compound	symmetry	system	method	cleavage energy Ecl [J m⁻²]
GeCrTe3	R-3	sheet, 2 layers	rev-vdW-DF2	0.33
3R-TaS2	R3m	atomically thin sheet, 1 layer	PBE+D3(BJ)	0.54
ordered AlTe0.5Se0.5	R3m	atomically thin sheet, 2 layers	PBE+D3(BJ)	0.30
SnO	Pmn21	sheet, 1 layer	DFT (LDA)	0.30